First-principles data

| Formula | Symmetry | Case | Functional | Remark | Result |
|---|---|---|---|---|---|
| SrNb2O6 | C2/m | - | MS0 | doubtful: it includes the strain energy of another functional's geometry | formation energy -3.09 eV/atom |
| BiK2S2Se2Y | P2/m, No. 10 | - | r2SCAN+D3(BJ)-ATM | - | computed band gap 2.38 eV |
| ordered Hf1.25Zr0.75S | Cm, No. 8 | - | optB88-vdW | - | computed band gap 0.00 eV |
| ilmenite cadmium metastannate | R-3, No. 148 | -1.2% biaxial strain in the (10-10) plane | DFT-PBEsol | - | frequency of the lowest Γ-point optical mode (negative values denote imaginary frequencies) 105.0 cm-1 |
| Cd2HgSSe3Zn | Pmm2, No. 25 | -2.4% biaxial strain in the (001) plane | PET-MAD-S 1.6 (machine-learned potential) | - | frequency of the lowest Γ-point optical mode (negative values denote imaginary frequencies) 16.52 cm-1 |
| Ba4SeTe3 | Pmmm | at 3 GPa | DFT-r2SCAN | - | lattice parameter along the a axis 4.786 Å; length of lattice vector b 6.794 Å; c lattice constant 9.607 Å; density ρ 5.375 g/cm³; average nearest-neighbor distance 3.356 Å; minimum first-shell coordination distance d_min of Ba 3.304 Å |
| AlGa3P3As | Pm | - | DFT-PBEsol | - | S-wave velocity of the polycrystalline material 3.440 km s⁻¹; Debye temperature from elastic constants 413.6 K |
| Al3N2Sb | P3m1, No. 156 | on the lattice of Al3N2As | DFT (LDA) | - | electronic DOS in a window of about ±0.2 eV centered on the Fermi energy 0.408 states/eV per atom |
| AlN3SiZn | P21, No. 4 | - | PET-MAD-S 1.6 (machine-learned potential) | without LO-TO splitting | highest-frequency Γ mode without LO–TO splitting 887 cm-1 |
| Al2O5Zr | Cmcm, No. 63 | -0.5% biaxial strain in the (001) plane | DFT-PBEsol | - | frequency of the lowest Γ-point optical mode (negative values denote imaginary frequencies) 55.31 cm-1; average ε∞ 3.703; n_avg (long-wavelength limit, mean over directions) 1.924 |
| MoPt2 | I4/mmm, No. 139 | on the lattice of TaPt2 | DFT-r2SCAN | - | average nearest-neighbor distance 2.771 Å; avg. NN distance at the Mo site (10 neighbors) 2.782 Å |
| CdSb4Sn2Zn | I-4, No. 82 | at 4.5 GPa | DFT-r2SCAN | - | volume per atom 30.6 Å^3/atom |